First-principles data

r²SCAN gives tetragonal ScZrV$_{2}$Sb$_{2}$ [I4mm] a sizes of spin moments (with spin-orbit coupling, V) of 1.84 μB.
r2SCAN+U predicts that orthorhombic BaPuO$_{3}$ has an electrons per atom (filled shells, O 2p) of 4.9 and a band centre from the valence band top (filled shells, O 2p) of -2.90 eV.
HSE gives monoclinic TaAsO$_{4}$ [C2/m] a calculated least direct gap of 4.76 eV, a calculated band gap with spin-orbit coupling of 4.68 eV and a calculated least direct gap with spin-orbit coupling of 4.72 eV.
r2SCAN+rVV10 predicts that cubic Fr$_{2}$LaInCl$_{6}$ [Fm$\bar{3}$m] has a volume of 38.0 Å³ per atom.
r2SCAN+rVV10 gives triclinic Li$_{2}$PbPaBr$_{8}$ [P$\bar{1}$] a mean electron mass of 30.00 electron masses.
r²SCAN gives CsGd(CO3)2 [P-1] a volume of 14.3 Å³ per atom.
r2SCAN+U gives tetragonal Na2UCl6 [P4_2/mnm, #136] an other spins edge below the valence band top of 1.18 eV and an other spins edge above the conduction band bottom of 0.93 eV.
r²SCAN gives triclinic Ba$_{2}$MoO$_{5}$ [P1] an elastic constant (C24) of 0.0 GPa, an elastic constant (C25) of 0.5 GPa, an elastic constant (C26) of 0.2 GPa, an elastic constant (C34) of 0.1 GPa, an elastic constant (C35) of -0.2 GPa and an elastic constant (C36) of -2.7 GPa.
r²SCAN gives tetragonal Ba$_{2}$CoPdN [P4/mmm] a permittivity at 633 nm (ε1) of 6.5 and a permittivity at 633 nm (ε2) of 17.
r2SCAN+rVV10 predicts that monoclinic VTeSe$_{4}$ [C2/m] has a mean Bader charge (V) of 1.43 e, a mean Bader charge (Te) of 0.91 e and a mean Bader charge (Se) of -0.58 e.
r²SCAN predicts that D022-TiGa$_{3}$ has a plasma frequency of 4.83 eV, a rms Fermi velocity of 6.49 ×10⁵ m/s, a resistivity times mean free path of 14.3 ×10⁻¹⁶ Ω m², a lowest plasma frequency of 4.49 eV, a highest plasma frequency of 4.98 eV and a resistivity times mean free path along best axis of 13.9 ×10⁻¹⁶ Ω m².
r²SCAN gives hexagonal Sc$_{3}$CuAl$_{3}$Sn$_{2}$ [P$\bar{6}$2m] a wavelength (dip in reflectance) of 460 nm and a reflectance (dip in reflectance) of 48 %.
r²SCAN gives monoclinic Ca$_{5}$Pd$_{4}$ [C2/m] a calculated band gap of 0.00 eV.
r2SCAN+rVV10 predicts that tetragonal Cs$_{2}$SnIBr$_{5}$ [I4mm] has a volume of 36.5 Å³ per atom.
r²SCAN predicts that orthorhombic Ba$_{2}$MgRh$_{2}$ [Immm] has a calculated band gap of 0.00 eV.
r²SCAN gives NaLi2BeF6 [C2/c] an energy above hull of 53 meV/atom, a cohesive energy of 4.22 eV/atom and a density of 2.18 g/cm³.